[r²SCAN] hexagonal gallium nitride, H_i center, charge +1, C3v symmetry, atom: the defect's H, with 1 N and 1 Ga as neighbours: N-H-Ga angle = 179 deg